## C3GeSi3Sn in P1, #1, neutral interstitial Sn, 32-atom host supercell
TASK results
density of states within about 0.4 eV of the Fermi energy: 0.106 states/eV per atom

## BiGe2SbTe6 in Cm, #8
TASK results
density of states within about 0.4 eV of the Fermi energy: 0.298 states/eV per atom